First-principles data

formula	system	theory	remark	activation barrier from the adsorbed state [eV]
hydroxylated rutile SnO₂(110) (4.7 terminal and 4.7 bridging OH per nm²)	reaction O-H* + MoOCl4 → O-MoCl4(OH)*, in-plane cell area 1.29 nm²	optB88-vdW//r2SCAN+rVV10	r2SCAN+rVV10 missed its lab check on barriers; a lower, reacted state exists; includes a surface proton's move; other bonds change too; sensitive to the slab's thickness; the saddle may be that of another motion	0.77